Formula; Space group; Method; Enthalpy of formation [eV per atom]
Rb2Be8As5P; P2/m; PET-MAD-S 1.6 (machine-learned potential); -0.3